According to r2SCAN, ZnCP2 [R-3m, No. 166] has a cell volume per atom of 18.4 Å³/atom.

According to MACE-MPA-0 (machine-learned potential), ordered MgS0.8Te0.2 [I-4m2, No. 119] (+1% biaxial strain in the (001) plane) has a cell volume per atom of 25.5 Å³/atom.